Calculated properties

| Compound | Space group | Method | Energy per atom referenced to the Pm-3m structure [meV per atom] |
|---|---|---|---|
| strontium hafnate (SrHfO3) | P4mm, No. 99 | SevenNet-0 (machine-learned potential) | 0.00 |